compound; space group; system; theory; remark; result
B2NP; -; sheet, on the lattice of B2NAs; DFT-r2SCAN; -; "mean NN distance 1.572 Å; vertical height h between the lowest and highest atoms 1.836 Å; ⟨dNN⟩ (P site, 3-fold coordination) 1.899 Å"
Ti2Rh; I4/mmm; -3% uniaxial strain along [001]; revTPSS; -; "DOS within ~0.2 eV of EF 0.508 states/eV per atom; ⟨vF⟩ 3.871 10⁵ m/s"
monoclinic Fe2 Ni3 Pd3; Pm; (001)-plane biaxial strain: +1.5%; DFT-PBEsol; -; "DOS within ~0.2 eV of EF 1.078 states/eV per atom; spin polarization P close to the Fermi level -65.73 %; highest spin magnetic moment among all atomic sites 2.787 μB; strain energy per atom 6.162 meV per atom; half-trace of the in-plane stress tensor (compression negative) 5.239 GPa"
hexagonal Bi2 O9 Si3; P63/m; (10-10)-plane biaxial strain: -1.5%; DFT-r2SCAN; -; electron effective mass 0.91 m₀
Cd5ZnS3Se3; P3m1; -2.25% biaxial strain in the (10-10) plane, other dimensions held; DFT-r2SCAN; -; "mean NN distance 2.498 Å; shortest center-to-vertex distance in the Zn coordination polyhedron 2.420 Å; maximum first-shell bond length around zinc 2.471 Å"
BaTa2S6; C2/m; +2% biaxial strain in the (100) plane, other dimensions held; DFT-PBEsol; -; electron effective mass 0.81 m₀
rhombohedral C7 Mo3 Si4; R3m; at p = 7.5 GPa; DFT-r2SCAN; -; V/N 11.0 A^3/atom
monoclinic O3 Ru1 Sr1; P21/m; -; DFT (LDA); without LO-TO splitting; highest phonon wavenumber at q = 0 (without LO–TO splitting) 744 1/cm
tetragonal Co8 Ga1; I4/mmm; -; DFT-HSE06; -; "DOS within ~0.2 eV of EF 0.359 states/eV per atom; spin polarization P close to the Fermi level -48.73 %; highest spin magnetic moment among all atomic sites 1.830 μB"
tetragonal Al1 Fe1 O4; I41md; -; PBEsol+DMFT; -; "largest lasting magnetic moment of any d shell in the paramagnetic regime 2.826 μB; instantaneous d-shell moment (maximum over sites) 3.092 μB"
cubic Mo3 Zn1; Pm-3n; -; DFT-r2SCAN; -; calculated E_gap 0.00 eV
Mn5CoNi; R3m; +2% biaxial strain in the (0001) plane; DFT (LDA); -; DOS within ~0.2 eV of EF 1.505 states/eV per atom